BaSrCuSi3 [Fmmm] was studied in r²SCAN, where its electrons per atom (filled shells, Ba 5p) equals 6.0, its band centre from the Fermi level (filled shells, Ba 5p) equals -13.34 eV, its electrons per atom (filled shells, Cu 3d) equals 9.8, its band centre from the Fermi level (filled shells, Cu 3d) equals -3.20 eV, its electrons per atom (filled shells, Si 3p) equals 3.5 and its band centre from the Fermi level (filled shells, Si 3p) equals -2.58 eV.

C$_{12}$H$_{17}$ClN$_2$OS [P$\bar{1}$, #2] was studied in r²SCAN+rVV10, where its elastic constant (C11) equals 18.8 GPa, its elastic constant (C12) equals 7.3 GPa, its elastic constant (C13) equals 5.1 GPa, its elastic constant (C22) equals 24.4 GPa, its elastic constant (C23) equals 11.7 GPa and its elastic constant (C33) equals 25.1 GPa.

Within r²SCAN, Cu$_2$PdPt$_3$ [Fddd, #70] is found to have a volume of 14.1 Å³/atom.

F$_6$FeFrNi [Imma, #74] was studied in r²SCAN+U, where its volume equals 15.7 Å³/atom.